Computed values

According to DFT (r2SCAN), BaGeB2S6 (space group P1, No. 1) (at T = 600 K) has a 50% thermal conductivity accumulation frequency of 40 cm⁻¹ and a 90% thermal conductivity accumulation frequency of 170 cm⁻¹.

According to DFT (r2SCAN), Rh2MnTe2Se2 (space group C2/m, No. 12) (at T = 300 K) (remark: metallic, and in good metals electrons carry most of the heat; the lattice part leaves out scattering by electrons, so may be too high) has a κ_L along a in a single 100 nm grain of 1.6 W m-1 K-1, a κ_L along b in a single 100 nm grain of 3.6 W m-1 K-1 and a lattice thermal conductivity κ_L of an individual 100 nm crystallite along the c axis of 2.6 W m-1 K-1.